DFT results

HSE06 run on diamond cubic Si (Fd-3m), Ge on Si's site next to Zn on Si's site, charge -1, spin 1/2, about Cs symmetry, nucleus: Si with 3 Si at 2.33 to 2.36 Å and 1 Zn at 2.35 Å, 3.88 Å from the atom with the most spin, mean of 2 alike (remark: sensitive to the k-mesh) finished: Voronoi spin population of the atom = 0.033 electrons, l = 0 projected spin population in the atom's PAW sphere = 0.002 electrons, PAW-sphere p spin population of the atom = 0.013 electrons, atomic d spin population ρd (PAW sphere) = 0.002 electrons